[PBEsol] GaIn2Mg3Ca3 (space group P-62m, #189) (remark: doubtful): density of states within about 0.2 eV of the Fermi energy = 0.527 states/eV per atom
[r2SCAN+D3(BJ)-ATM] ZrZn2Ge2(001) surface (space group Cmcm, #63), 9.5 Å film: density of states within about 0.2 eV of the Fermi energy = 0.442 states/eV per atom
[r2SCAN+SOC] WSnS3Se (space group Imm2), (110) surface, 15.3 Å film: density of states within about 0.2 eV of the Fermi energy = 0.330 states/eV per atom
[HISS] Ni2SrGe2 (space group I4/mmm, #139): density of states within about 0.2 eV of the Fermi energy = 0.425 states/eV per atom
[PBEsol] MnP-type palladium monosilicide(110) surface, 4.4 Å film (remark: doubtful): density of states within about 0.2 eV of the Fermi energy = 0.380 states/eV per atom
[rev-vdW-DF2] Sn2Pd2Y(100) surface (space group P4/nmm, #129), 8.8 Å film: density of states within about 0.2 eV of the Fermi energy = 0.574 states/eV per atom
[HSE06] Al7Ag(11-20) surface (space group R-3m, #166), 4.3 Å film: density of states within about 0.2 eV of the Fermi energy = 0.338 states/eV per atom
[r2SCAN] NiAgCu2 (space group R3m): density of states within about 0.2 eV of the Fermi energy = 0.491 states/eV per atom, mean magnitude of the group velocity on the Fermi surface = 5.924 10⁵ m/s, spin polarization near the Fermi level = -29.80 %
[HSE12s] SnInTi4C2(11-20) surface (space group P-6m2, #187), 7.8 Å film: density of states within about 0.2 eV of the Fermi energy = 0.455 states/eV per atom
[r2SCAN] CoPtNi3 (space group R3m): density of states within about 0.2 eV of the Fermi energy = 1.129 states/eV per atom, spin polarization near the Fermi level = -74.63 %, maximum site-projected spin moment = 1.953 μ_B
[PBEsol] AlCuFeTi(110) surface (space group F-43m, #216), 16.6 Å film: density of states within about 0.2 eV of the Fermi energy = 0.834 states/eV per atom
[HSE06] NiCaCN(100) surface (space group P4/nmm, #129), 8.6 Å film: density of states within about 0.2 eV of the Fermi energy = 0.300 states/eV per atom
[r2SCAN] LaMg8 (space group I4/mmm, #139): density of states within about 0.2 eV of the Fermi energy = 0.388 states/eV per atom
[r2SCAN] Ag5Pt2, thin film exposing the (100) face, about 9 Å thick ({310} on the underlying cubic axes) (remark: doubtful): density of states within about 0.2 eV of the Fermi energy = 0.268 states/eV per atom
[HSE06] L12 TiIr3 (space group Pm-3m), (111) surface, 11.1 Å film: density of states within about 0.2 eV of the Fermi energy = 0.557 states/eV per atom
[HSEsol] GaSb (space group I-4m2), (100) surface, 5.5 Å film (remark: doubtful): density of states within about 0.2 eV of the Fermi energy = 0.282 states/eV per atom